| Compound | Symmetry | Case | Functional | Remark | Result |
|---|---|---|---|---|---|
| monoclinic Sr2InTaO6 | C2/m | neutral Sr vacancy, calculated in a cell of 30 atoms | DFT-r2SCAN | - | mean outward NN displacement Δr around the defect 0.263 Å; largest atomic shift in the host crystal 0.314 Å |
| hexagonal Hf3Ti2Sb3 | P63/mcm | neutral Hf on the Ti site, calculated in a cell of 32 atoms | DFT-r2SCAN | - | near-Fermi-level density of states (DOS, window half-width ≈ 0.4 eV) 0.768 states/eV per atom |
| SrMgPt2Zn | I-4m2 | La substituting for Sr, 1 in 5 | PET-OMAD-S (machine-learned potential) | - | energy of substitution -0.72 eV |
| TlCuHfSe3 | Cmcm | Cd substituting for Tl, 25% Cd | PBEsol+SOC | doubtful | net magnetic moment of the simulation cell (spin only) 0.454 μB; maximum atom-resolved spin moment 0.077 μB; highest atom-resolved orbital moment m_L in absolute value 0.002 μB |
| HfMnCu4Ga2 | P4/mmm | - | DFT-r2SCAN | - | net magnetic moment μ 0.51 μB per atom |
| Ba2Cu2Cd2S5 | C2/m | Ni substituting for Cu, 1 in 6 | DFT-PBEsol | - | energy of substitution 0.56 eV |
| Rb2TiCl4Br2 | I4/mmm | - | DFT-PBEsol | doubtful | hole effective mass (harmonic mean over directions) 1.256 m₀ |
| orthorhombic ordered Ge0.5Si0.5C | Ama2 | (1 0 0) face, thickness t = 5.3 Å | DFT-PBEsol | - | E_vac − E_VBM 4.87 eV |